Q: What does HSE06 ΔSCF on r2SCAN+rVV10 geometries give for an I atom (bonded to Si, and to Mg of the surface; one of 2 alike) of intact adsorbed SiH2I2 on clean MgO(100) (coverage 0.71 per nm²) (remark: not checked against measurements)?
A: The I 3d5/2 XPS chemical shift referenced to the I atom bonded to Si in the free SiH2I2 molecule is -2.82 eV.

Task: estimate the RPBE on rescaled r2SCAN geometries result for a pair of carbon and oxygen interstitials in Mo (molybdenum) (Im-3m) (108-site supercell) (remark: not checked against measurements; the interaction reaches far, so further shells and periodic images may matter; only an order of magnitude, with no vibrational entropy).
Answer: log10 of the equilibrium association constant K = [XY]/([X][Y]) in dilute solution at 100 °C (pair and free-solute concentrations per host atom) 6.5 and log10 of the equilibrium association constant K = [XY]/([X][Y]) in dilute solution at 400 °C (pair and free-solute concentrations per host atom) 4.0

Q: What does PBEsol ΔSCF on HSE06 geometries give for an O atom (bonded to 3 Zr at 2.06 to 2.15 Å; 2.4 Å from the defect's centre; 1.2 Å into the amorphous ZrO2 from the interface) at an O vacancy (charge 0; 0.9 Å into the amorphous Al2O3 from the interface) in a stack of a-ZrO2-coated a-Al2O3 (remark: atoms' shifts narrowly missed their lab check; one small model of the interface; includes a wider rearrangement of the stack)?
A: The XPS binding-energy shift of O 1s from the same atom's defect-free value is 0.52 eV, the initial-state contribution to the O 1s core-level shift relative to the same atom without the defect is 0.45 eV and the core-hole screening contribution to the O 1s shift with respect to the same atom in the absence of the defect is 0.07 eV.

Q: What does PBEsol on HSE06 geometries give for Bi at a substitutional site complexed with Pt at a substitutional site in diamond cubic silicon (charge 0, spin 1/2, about Cs symmetry, nucleus: Si with 4 Si at 2.34 to 2.36 Å, 3.61 Å from the atom with the most spin, mean of 2 alike) (remark: the ground state is unsure)?
A: The N↑ − N↓ in the atom's Voronoi cell is 0.018 electrons.

Task: estimate the DFT-HSE06 result for N on O's site next to Ta on Hf's site in monoclinic HfO2 (P21/c) (charge -1, spin 1/2, on the O site with 4 Hf at a mean 2.20 Å, about C1 symmetry, nucleus: Hf with 7 O at 2.05 to 2.24 Å, 3.44 Å from the atom with the most spin).
Answer: N↑ − N↓ in the atom's Voronoi cell 0.009 electrons, s-orbital spin population in the atom's PAW sphere 0.001 electrons and d contribution to the site's PAW-sphere spin magnetisation 0.008 electrons

Task: estimate the HISS result for In_i near the a-Al2O3/a-InGa3Zn2O8 interface (5.7 Å into the amorphous InGa3Zn2O8 from interface 2, bonded to 6 O at charge +3, bonded to 1 In + 3 O at charge +1) (remark: one site in one model; a metastable level in HSE06; the glass itself may hold the carrier; the same calculation in HSE06 missed its lab check).
Answer: +2/+1 trap level above the valence band edge of amorphous InGa3Zn2O8 2.89 eV

Task: estimate the transition-state theory with Eckart tunneling on PBE0-D3(BJ)//ωB97X-D3(BJ) result for the gas-phase silylation SiH2I2 + SiHCl3 → SiH2ISiCl3 + HI (remark: not checked against measurements).
Answer: decadic logarithm of the reaction rate constant in cm³ per molecule per second at 100 °C in the high-pressure limit -43.4, decadic logarithm of the reaction rate constant in cm³ per molecule per second at 200 °C in the high-pressure limit -37.4, decadic logarithm of the reaction rate constant in cm³ per molecule per second at 300 °C in the high-pressure limit -33.5 and decadic logarithm of the reaction rate constant in cm³ per molecule per second at 400 °C in the high-pressure limit -30.7

Task: estimate the DFT-HSE06 result for interstitial N in ZrSiO4 (zirconium silicate) (I41/amd) (remark: the guest may have taken a host atom's site; this charge state isn't settled).
Answer: distance between N and its nearest neighbor Si in the -3 charge state 1.65 Å

Task: estimate the DFT-r2SCAN result for Nb migration by the vacancy mechanism in ZrB2 (P6/mmm) (on Zr's site, paired with a vacancy of Zr).
Answer: q_Bader(Nb) at the transition state 1.27 e, magnetic moment of Nb at the transition state 0 Bohr magnetons, saddle-point relaxation volume 0.3 Å3, closest Nb-B contact in the saddle-point configuration 2.20 Å and closest Nb-Zr contact in the saddle-point configuration 2.74 Å

Q: What does RPBE-D3//r2SCAN+rVV10 give for HBr/β-Si3N4(0001) with 6.0 nm⁻² Si–H and 6.0 nm⁻² NH (coverage 0.67 per nm², reacted: split into Br (unbound) and H (on N), 1 Br-H bond opened) (remark: not checked against measurements; other products may be lower)?
A: The reactive chemisorption energy, gas-phase reference (negative = exothermic) is -0.69 eV.

Q: What does ωB97M-V/SMD//B3LYP-D4 give for Si–C bond cleavage by aqueous OH⁻ in the low-k organosilicate cluster model Si(OH)3-CH3 (1 further explicit water, etchant at 1 mol/L, associative path) (remark: this method missed its lab check; B3LYP-D4 and ωB97M-V disagree, so the saddle may be misplaced; with so few waters the barrier may be far off)?
A: The gas-phase electronic contribution to the activation free energy at 25 °C is 75.6 kJ mol⁻¹, the solvation part of ΔG_act (continuum model, T = 25 °C) is 41.7 kJ mol⁻¹, the vibrational zero-point term in the activation Gibbs energy at T = 25 °C is -7.6 kJ mol⁻¹, the thermal enthalpy component of the free energy barrier at 25 °C is 0.6 kJ mol⁻¹ and the activation entropy term −TΔS‡ at 25 °C is -0.8 kJ mol⁻¹.

Task: estimate the r2SCAN+rVV10 on r2SCAN geometries result for the recoil ejection of TiH from the surface of initially bare TiN(100), then modified (added H: 1.4 per nm²) (kick along the outward normal to the group TiH as a whole, which has 5 Ti-N bonds to the surface and whose Ti lies 1.75 Å below the highest atom, 0.71 nm² cell at 0 K) (remark: not checked against measurements).
Answer: unrelaxed removal energy of neutral TiH (all atoms fixed) 8.85 eV

Q: What does DFT-r2SCAN give for interstitial Ag in BN (boron nitride) (F-43m)?
A: The distance between Ag and its nearest neighbor N in the +2 charge state is 1.84 Å.

Task: estimate the DFT-r2SCAN result for an O atom (of a hydroxyl; neighbours Ga at 1.85 Å (which has 4 O), In at 2.20 Å (6 O); H at 1.003 Å; 1.0 Å from the defect) at interstitial H (charge +1; as a hydroxyl; nearest metals Ga at 2.4 Å, Ga at 2.5 Å, In at 2.6 Å, Ga at 2.9 Å and In at 3.3 Å) in amorphous In-Ga oxide (In:Ga = 1:2) (remark: such values missed their lab check; a learned potential made the glass; includes a lasting rearrangement of the glass).
Answer: ¹⁷O quadrupolar coupling constant C_Q 6.49 MHz and asymmetry parameter of the nuclear quadrupole interaction 0.67

Task: estimate the DFT-r2SCAN result for La on Ga's site in wurtzite GaN (P63mc) (charge +1, 1 unpaired electron) (remark: rough, as its electronic state depends on the k-points; sensitive to a small gap between the defect's levels).
Answer: k_stretch(La–N) for the nearest N 6.0 eV/Å², bond-stretching force constant between lanthanum and each of its 2nd to 3rd closest nitrogen atoms 8.1 eV/Å² and spring constant along the line from lanthanum to the 4th closest nitrogen atom 7.5 eV/Å²

Task: estimate the HSE06 at r2SCAN's lattice result for Al on Sc's site next to a vacancy of O in cubic Sc2O3 (Ia-3) (charge +2, C1 symmetry) (remark: the structure may be metastable in r2SCAN).
Answer: mean separation of the defect's aluminum atom from 3 neighbouring oxygen atoms 1.874 Å